r2SCAN predicts that NiSbAs [Pmn21] has a lowest zone-centre optic mode frequency (negative when imaginary) of 97.96 cm^-1.

PBEsol predicts that GaInP2 [C2/m] has an E$_{form}$ of -0.18 eV per atom.

r2SCAN gives MgTlO$_6$I [P312] (under 4 GPa pressure) (remark: without LO-TO splitting) a highest phonon wavenumber at q = 0 (without LO–TO splitting) of 730 cm^-1.

PET-OMat-S (machine-learned potential) predicts that YTiB4 [P6/mmm] (remark: without LO-TO splitting) has a highest phonon wavenumber at q = 0 (without LO–TO splitting) of 782 cm^-1.